Calculated properties

[r2SCAN meta-GGA] HfTi4Ir5 [P4/mmm, #123]: ε′(633 nm) = 16, ε2 at 633 nm = 25
[r2SCAN meta-GGA] La2AuGa7 [P-4m2, #115]: ε′(633 nm) = -3.7, ε2 at 633 nm = 30
[r2SCAN+rVV10] Ba2CaTe2 [P4/mbm, #127]: ε′(633 nm) = 3.0, ε2 at 633 nm = 5.3
[r2SCAN meta-GGA] Sc2SnGe [P21/m, #11]: ε′(633 nm) = 8.1, ε2 at 633 nm = 16
[r2SCAN meta-GGA] Zr4RhAl [I422, #97]: ε′(633 nm) = -6.0, ε2 at 633 nm = 17
[r2SCAN meta-GGA] TmNiSi2 [Cmcm, #63]: ε′(633 nm) = 6.0, ε2 at 633 nm = 16
[r2SCAN meta-GGA] Ta4NiPt [P4/mcc]: ε′(633 nm) = 0.15, ε2 at 633 nm = 24
[r2SCAN meta-GGA] Sr3Pt8Bi [R3m]: ε′(633 nm) = 0.62, ε2 at 633 nm = 20
[r2SCAN meta-GGA] Mg3Ga4Al [Pmma, #51]: ε′(633 nm) = -34, ε2 at 633 nm = 22
[r2SCAN meta-GGA] Sc3Mg3CuGe2 [P-62m, #189]: ε′(633 nm) = 2.7, ε2 at 633 nm = 30
[r2SCAN meta-GGA] Sr2Zn3In4Ga [P-4m2]: ε′(633 nm) = -6.3, ε2 at 633 nm = 21
[r2SCAN meta-GGA] Nb2RhAu [P4/mmm, #123]: ε′(633 nm) = -13, ε2 at 633 nm = 28